Formula, Space group, Theory, Remark, Result
YSc2Al2N5, Cm, r2SCAN, -, hole effective mass mh* harmonically averaged over directions 0.460 m_0; Γ-point frequency of the computational cell's topmost phonon branch 746.1 cm-1
MgBeZn2Se4, R3m, LAK, -, hole effective mass mh* harmonically averaged over directions 0.460 m_0
Li4AuI2Cl, P2/m, mTASK, doubtful, hole effective mass mh* harmonically averaged over directions 0.717 m_0
KAlSiO4, I-4, LDA, -, hole effective mass mh* harmonically averaged over directions 2.357 m_0
RbTlS2, P-6m2, PBEsol, -, hole effective mass mh* harmonically averaged over directions 1.378 m_0; VRH shear modulus G 8.31 GPa; E_VRH 21.98 GPa; single-crystal elastic constant C11 41.13 GPa; single-crystal elastic constant C12 31.82 GPa
K2CaSn2S4, C2/m, PBEsol, -, hole effective mass mh* harmonically averaged over directions 0.717 m_0; VRH shear modulus G 11.10 GPa; E_VRH 28.06 GPa; ν_VRH 0.264; polycrystalline longitudinal elastic wave velocity vl 3.408 km/s
Cd4ZnS4Te, I-4m2, PBEsol, -, hole effective mass mh* harmonically averaged over directions 0.520 m_0; VRH shear modulus G 17.93 GPa; E_VRH 48.86 GPa; single-crystal elastic constant C11 91.02 GPa; single-crystal elastic constant C12 35.27 GPa
GaVO4, I41/a, r²SCAN+D3(BJ), doubtful: it relaxed to a cell whose proportions differ from the given one's by over 8%, hole effective mass mh* harmonically averaged over directions 2.177 m_0
Ag2ScBO4, I-4, LDA, doubtful, hole effective mass mh* harmonically averaged over directions 1.925 m_0
CaLa2HfO6, R3, r2SCAN, doubtful, hole effective mass mh* harmonically averaged over directions 2.307 m_0
BaPb2O3, C2/c, BEEF-vdW, -, hole effective mass mh* harmonically averaged over directions 0.762 m_0
Rb3At2IBr3Cl3, Cm, PBEsol, doubtful, hole effective mass mh* harmonically averaged over directions 1.193 m_0
Al3GaP2AsSb, Pmm2, PBEsol+D3(BJ)-ATM+SOC, doubtful, hole effective mass mh* harmonically averaged over directions 0.248 m_0
H2Sn2SOI2, Cm, r2SCAN, -, hole effective mass mh* harmonically averaged over directions 0.969 m_0
GaAlAsSb, P3m1, mBEEF, -, hole effective mass mh* harmonically averaged over directions 0.152 m_0
Zn2AsN3, Cmc21, LDA, -, hole effective mass mh* harmonically averaged over directions 0.910 m_0